Compound; Case; Theory; Remark; Result
interstitial H near the SiO₂/Si₀.₇₅Ge₀.₂₅(001) interface, with Si₀.₇₅Ge₀.₂₅ strained to match Si; site in a-SiO₂ at 2.0 Å from interface no. 2, bound to 1 O in the +1 state and to 1 H in the -1 state; r2SCAN; "one site in one model; the defect moves or rebonds away from this site; its depth differs with its charge; the same calculation in HSE06 missed its lab check"; (+1/-1) charge transition level above the VBM of Si₀.₇₅Ge₀.₂₅ 0.31 eV
H interstitial near the interface between HfO₂/SiO₂ and Si₀.₇₅Ge₀.₂₅(001) strained to Si; 0.4 Å from interface 4 on the Si₀.₇₅Ge₀.₂₅ side, bottom Si₀.₇₅Ge₀.₂₅(001) surface in contact with SiO₂, bound to 2 Si in the +1 charge state and 1 Si in the -1 state; HSE06; "one site in one model; a metastable level; this method missed its lab check"; "(+1/0) charge transition level above the VBM of Si₀.₇₅Ge₀.₂₅ 0.72 eV; trap depth below the Si₀.₇₅Ge₀.₂₅ conduction band edge, +1/0 transition 0.19 eV; thermodynamic charge-state transition energy (+1/0) measured from the valence band top of amorphous HfO₂ 4.22 eV; trap depth below the conduction band of amorphous HfO₂, +1/0 transition 1.33 eV; thermodynamic charge-state transition energy (+1/0) measured from the valence band top of amorphous SiO₂ 4.79 eV; trap depth below the conduction band of amorphous SiO₂, +1/0 transition 2.68 eV"
Ge vacancy (V_Ge) near the interface of a coherent Si₀.₇₅Ge₀.₂₅ film on Si(001); 0.7 Å into the Si₀.₇₅Ge₀.₂₅ from interface 1, site bonded to 4 Si; HISS; "one site in one model; the defect moves or rebonds away from this site; a nearby site is lower; a lower state of another sort isn't counted; the same calculation in HSE06 missed its lab check"; (0/-1) charge transition level above the VBM of Si₀.₇₅Ge₀.₂₅ 0.31 eV